Calculated properties

amorphous form of InGaZnO$_4$, O atom (bonded to 1 Ga and 3 Zn; 3.87 Å from the defect) at interstitial H (charge -1; as a hydroxyl; nearest metals In at 2.6 Å, Zn at 2.6 Å, Ga at 2.7 Å, In at 2.7 Å and In at 2.7 Å) by DFT (r2SCAN) (remark: not checked against measurements; a learned potential made the glass; metals trap two of the electrons, and in HSE06 such forms are almost never as stable as charge +1; without the cell's charged background, about 0.2 eV higher per unit of positive charge; with the core hole its sign may differ) => initial-state O 1s core-level shift (CLS) from the mean O binding energy in the defect-free film 0.79 eV, initial-state O 1s core-level binding energy shift relative to the same atom in the defect-free structure 0.01 eV